Simulation summary

InLuFr₂I₆ (Fm3̄m)
functional: PBEsol
mean electron effective mass: 0.32 electron masses

Co₂ZrP₂ (P3̄m1), at 1.5 GPa
functional: MACE-MPA-0 (machine-learned potential)
volume: 14.0 Å³ per atom

HRhS₂ (Pmn2₁)
functional: HSE06+D3(BJ)
calculated band gap: 1.38 eV

Te₂O₂I₇F (P1)
functional: rVV10
remark: doubtful
mean electron effective mass: 0.66 electron masses